Simulation summary

In experiments on unstrained AlSb (F-43m), the electron mass is 0.29 m_e (conductivity, X minima). optB88-vdW predicts that AlSb (space group F-43m) (+1.5% uniaxial strain along [111]) (remark: doubtful) has an average electron effective mass of 0.17 m₀.
LDA predicts that ordered SrTe₀.₂₅S₀.₇₅ (space group No. 221) has an average electron effective mass of 0.36 m₀.
In experiments on ZnTe (F-43m) at ambient pressure, the electron mass is 0.116 m_e (magneto-optical). PBEsol gives zinc-blende ZnTe (at 0.5 GPa) an average electron effective mass of 0.09 m₀.
WC predicts that ordered Sn₀.₇₅Si₀.₂₅C (space group No. 215) has an average electron effective mass of 1.56 m₀.
r2SCAN+rVV10 predicts that wurtzite aluminum nitride (space group No. 186) (-2% biaxial strain in the (0001) plane) has an average electron effective mass of 0.32 m₀.
r2SCAN+D3(BJ) gives SrGaSiH (space group No. 156) an average electron effective mass of 0.28 m₀.
LDA (VWN) gives Tl₂NaRhF₆ (space group No. 225) an average electron effective mass of 0.87 m₀.
LDA (VWN) gives cubic lithium antimonide (+5.4% shear strain between [001] and [110]) (remark: doubtful: differences from other cells or methods may come from unequal k-meshes, smearings or other settings) an average electron effective mass of 0.37 m₀.
Experimentally, SiO2 (amorphous) has an electron mass of 0.5 m_e (film, tunnelling effective mass, thermally grown thin oxide, Fowler-Nordheim tunnelling). PBE gives stishovite (silica) (space group No. 136) (at 4 GPa) an average electron effective mass of 0.47 m₀.
revPBE+D3(BJ)+SOC predicts that lithium phosphide (Li₃P) (space group No. 225) has an average electron effective mass of 0.46 m₀.
PBEsol gives ZrGeC₂ (space group No. 156) an average electron effective mass of 0.52 m₀.
Experimentally, unstrained CdS (wurtzite, zincblende) has an electron mass of 0.21 m_e (300 K). revTPSS gives zinc-blende CdS (space group F-43m) (-3.6% biaxial strain in the (001) plane) an average electron effective mass of 0.13 m₀.
PBE predicts that c-boron arsenide (+1.2% biaxial strain in the (111) plane) has an average electron effective mass of 0.30 m₀.
PBEsol predicts that ScAuC (space group No. 186) has an average electron effective mass of 0.53 m₀.
PBEsol gives YScN2 (space group P3m1) (on the lattice of YAlN2) an average electron effective mass of 0.59 m₀.
LDA gives MgZn₂S₃ (space group No. 156) an average electron effective mass of 0.19 m₀.